Simulation summary

crystal & space group & system & functional & remark & average electron speed at the Fermi level [10⁵ m/s] \\
\hline
TaIrGe & P$\bar{6}$m2 & - & vdW-DF-cx & doubtful & 4.665 \\
Sc$_2$InTe & R3m & - & LDA & doubtful & 2.793 \\
VAu & P4/nmm & - & AM05 & doubtful & 2.230 \\
Ca$_2$PdRh & Fm$\bar{3}$m & at the lattice parameters of Ca$_2$PdAu & revTPSS & doubtful & 6.698 \\
SnAuAgIn & I$\bar{4}$m2 & - & HSE06 & doubtful & 11.52 \\
β-ZrSi & Cmcm & - & LAK & doubtful & 5.038 \\
SnCdS$_2$ & P3m1 & at the lattice parameters of SnHgS$_2$ & PBEsol & doubtful & 3.343 \\
In2SnPb & I-4m2 & -1% uniaxial strain along [010] & PBEsol+D3(BJ) & doubtful & 9.662 \\
InAuAs$_2$ & P2/m & - & BEEF-vdW & doubtful & 5.886 \\
Ag$_3$Al & Cmmm & at the lattice parameters of Zn$_3$Al & optPBE-vdW & doubtful & 9.803 \\
WMoPt2 & P4/mmm & on the lattice of WMoRh2 & r²SCAN & doubtful & 3.848 \\
SrSbAs & P3m1 & - & HSE06 & doubtful & 5.697 \\
Li$_3$Te & Pm$\bar{3}$m & - & LDA & doubtful & 7.652 \\
MgTi$_2$Zr & P4mm & - & LAK & doubtful & 1.949 \\
Ir$_2$InSn & P4/mmm & - & LDA & doubtful & 8.789 \\
IrGe2 & Fm-3m & - & HISS+SOC & doubtful & 7.250 \\